Calculated properties

TaLaGe, (100)-oriented slab, film thickness ~8 Å, plane indexed on the ordered lattice, Ce replacing the outermost La atoms / DFT-PBEsol / mean distance to the nearest neighbour 2.788 Å / height between the outermost atoms 6.208 Å / distance from a replaced site to the nearest atom of the rest of the film 3.003 Å
orthorhombic Zn3Y in Pnma, (001) facet, film thickness 5.0 Å / DFT (r2SCAN) / mean distance to the nearest neighbour 2.679 Å / distance between the film's outermost nuclei 3.321 Å / shortest distance between two atoms 2.567 Å